Simulation summary

PBEsol predicts that MgCdSe2 [R-3m] has a volume of 21 Å³/atom.
PBE gives a neutral H monovacancy (site 1 of 3) in H5Ti4 [P-42m] (H-rich environment, 36 atoms per supercell) a formation energy of 0.9 eV.
r²SCAN predicts that Zr substituting for Ti in Hf2TiC3 [P-3m1] (1 in 4) has a lattice constant a of 3.236 Å, a lattice constant c of 7.914 Å, a mean distance from the doped site to its 6 nearest neighbours of 2.295 Å and a change in volume per atom of 2.138 %.
Experimentally, LiGaS2 (Pna21) has a band gap of 4.15 eV. PBE gives lithium thiogallate [P-3m1] a calculated widest gap near the Fermi level of 1.439 eV and a calculated gap between filled and empty levels of 1.439 eV.
MACE-MPA-0 (machine-learned potential) predicts that NbSi8Ti2V [C222] has a shear modulus (Hill average) of 115.9 GPa, a Young's modulus (Hill average) of 281.1 GPa, a highest zone-centre vibration of the computed cell of 400.7 cm⁻¹ and an energy of mixing from TiVSi4 and TiNbSi4 in the F222 structure of -3.853 meV/atom.
PBEsol predicts that a (100)-oriented surface of MoNi4W [C2/m] (d_slab = 11.4 Å) has a mean distance to the nearest neighbour of 2.511 Å, a distance between the film's outermost nuclei of 10.03 Å and a shortest distance between two atoms of 2.488 Å.
PBE gives PdSb2 [Pa-3] a density of states within about 0.4 eV of the Fermi level of 0.341 states/eV per atom.
PBE predicts that Pd3Bi2Se2 [C2/m] has a formation energy of -0.4 eV/atom.